First-principles data

Crystal  Symmetry  Case  Theory  Result
Lu2CH2  I-4m2, tetragonal  in the Y2CH2 lattice  mBJ  calculated minimum direct energy gap 2.483 eV
Cd4S2SeTe  P3m1  -  Stillinger-Weber (force field)  mean atomic volume 28 Å³ per atom